First-principles data

Within r²SCAN, an interstitial Tl atom in fluorinated silicate glass (SiOF) containing 7% F (mean of per-cell minimum-energy sites) (remark: not checked against measurements; the glass is a bond-switching model) is found to have a (1+/0) CTL above the VBM of 5.34 eV.